Simulation summary

Ti3HfC2 [No. 164], neutral hafnium-site vacancy (V_Hf), 36-site supercell by r2SCAN+SOC => density of states within about 0.4 eV of the Fermi level 0.744 states/eV per atom
CrV2Ti(110) slab [No. 123], 8.3 Å thick by r2SCAN+rVV10 => density of states within about 0.2 eV of the Fermi level 1.044 states/eV per atom
Ti2Hf2P5 [No. 12] by rVV10 => reflectance at 589 nm 46.99 %, refractive index at 589 nm 3.241, extinction coefficient at 589 nm 2.544, refractive index at 193 nm 1.503, extinction coefficient at 193 nm 2.171
SnMgAt4 [No. 12], 2D sheet, 1 layer thick by LDA => cleavage energy 0.1 J/m²
Zn7CdS7Se [No. 156], bromine incorporated on the selenium sublattice (Br_Se), 1-in-4 replacement by r²SCAN => lattice constant a 3.840 Å, lattice constant c 25.80 Å, mean distance from the doped site to its 4 nearest neighbours 2.721 Å, change in volume per atom 0.068 %
ullmannite-type IrSbSe(001) slab [No. 198], 6.2 Å thick by GW (G0W0@r2SCAN) => theoretical smallest direct gap 1.014 eV
InNi2La [No. 51], mercury incorporated on the indium sublattice (Hg_In), 1-in-8 replacement by HSE06 => substitution energy 0.2 eV
Bi2PtSc6 [No. 157] by PBEsol => density of states within about 0.4 eV of the Fermi level 1.207 states/eV per atom
AlGa2PSb2 [No. 119], neutral gallium on the antimony site (Ga_Sb), 30-site supercell by DD-PBE0 (remark: doubtful) => net spin moment of the cell 0.500 μB, largest spin moment on one atom 0.061 μB
LaCu10In [Pmmm], neutral Cu vacancy (site 5 of 5), 24-atom cell, from the pure elements by r2SCAN+SOC => formation energy 1.1 eV
In4ZnP4S(11-20) slab [No. 160], 4.1 Å thick by r²SCAN => surface energy 0.5 J/m²
Au4SrBa [No. 71] by PBEsol => formation energy -0.7 eV per atom